DFT (PBE) run on Li2AuGe [F-43m], (331) surface finished: surface formation energy = 0.70 J m⁻²
r2SCAN+rVV10 run on AgZn2GaSe4 [I-42m] finished: ΔHf = -0.66 eV atom⁻¹
r2SCAN run on Ge in Si(001) exposed to Br at Δμ_Br = −0.58 eV finished: surface energy γ = 0.925 J m⁻², chemical potential at which the surface clears = -1.08 eV, surface stress (mean) = 0.0298 N/m, distance from a phase boundary = 0.48 eV, segregation energy (E_segr) = -0.0407 eV
r2SCAN, against HSE06's band edges run on Pt2O3Cl2 [I41], N_O center finished: acceptor CTL w.r.t. VBM = 1.06 eV, deepest defect level measured from the nearest band edge = 1.06 eV
HSE06 hybrid DFT run on tetragonal CaTiO3 [I4/mcm] finished: calculated bandgap = 3.85 eV [expt.: CaTiO3 (orthorhombic perovskite, Pnma): band gap 3.46 eV]
the study of a defect (r2SCAN, against HSE06's band edges) run on Li3AlP2 [Cmce], H_i center finished: ΔEf of the defect at midgap under optimal growth conditions for its formation = 1.53 eV, defect formation energy of interstitial hydrogen in the +1 charge state for EF at the top of the valence band = 0.43 eV
HSE06 hybrid DFT run on LiLaTe2 [I41/amd] finished: calculated minimum vertical gap between the valence and conduction bands = 1.85 eV
r2SCAN+rVV10 run on CsHf3Te2(001) slab [P4/mmm] finished: vacuum work function = 2.12 eV
r2SCAN meta-GGA run on Li3OI [Pm-3m] finished: calculated minimum vertical gap between the valence and conduction bands = 4.71 eV
r2SCAN meta-GGA run on LaNi2Be2 [I4/mmm] finished: volumetric mass density = 6.16 g cm⁻³, crystal binding energy relative to isolated atoms = 4.38 eV atom⁻¹, density of states at the Fermi level = 0.544 per eV per atom
r2SCAN meta-GGA run on BaPaIr2 [Fm-3m] finished: volume = 22.5 Å^3/atom
PBEsol's harmonic phonons run on Rb3BrCl2 [P4/mmm] finished: zero-point renormalization of the band gap at fixed lattice parameters = -269 meV, phonon-induced band gap shift at room temperature excluding thermal expansion = -636 meV